Relaxed structures from a DFT study of the gas-phase protolysis TaH3Cp2 + CH3SH → TaH3(CH3S)Cp + CpH

They can include metastable forms and fragments. Learned potentials proposed many of the starting structures.

A free molecule (6 C, 11 H, 1 S and 1 Ta atoms, singlet), relaxed in ωB97X-D3(BJ):
19
pbc="F F F"
Ta 0.065 0.363 0.075
C 0.959 2.752 0.208
H 0.544 3.586 -0.369
H 1.622 3.105 1.007
H 0.056 2.33 0.767
S 1.821 1.585 -0.874
C -1.271 -1.597 0.438
H -2.123 -1.567 1.114
C 0.068 -1.918 0.795
H 0.418 -2.187 1.789
C 0.865 -1.834 -0.38
H 1.942 -1.994 -0.434
C 0.022 -1.458 -1.459
H 0.338 -1.28 -2.486
C -1.3 -1.31 -0.955
H -2.178 -1.032 -1.533
H -1.157 0.91 1.22
H -1.297 1.198 -0.68
H 0.608 0.35 1.756

The reactants' complex (11 C, 17 H, 1 S and 1 Ta atoms, singlet), relaxed in ωB97X-D3(BJ):
30
pbc="F F F"
Ta 0.706 -0.061 0.814
C -0.767 1.749 1.4
H -0.91 2.609 0.749
C -1.525 0.553 1.387
H -2.346 0.327 0.707
C -1.03 -0.293 2.427
H -1.413 -1.278 2.687
C 0.033 0.383 3.077
H 0.604 0.016 3.927
C 0.218 1.635 2.424
H 0.964 2.384 2.677
C 2.045 -1.305 -0.727
H 3.076 -1.015 -0.917
C 0.904 -0.856 -1.449
H 0.919 -0.173 -2.295
C -0.244 -1.452 -0.871
H -1.274 -1.287 -1.186
C 0.191 -2.302 0.192
H -0.45 -2.916 0.823
C 1.604 -2.222 0.271
H 2.241 -2.766 0.964
H 2.224 0.841 0.851
H 1.918 -0.564 1.967
H 0.87 1.274 -0.318
C -1.493 0.99 -3.733
H -1.188 -0.064 -3.686
H -2.363 1.072 -4.399
H -0.679 1.598 -4.15
S -2.013 1.61 -2.118
H -0.823 1.513 -1.497
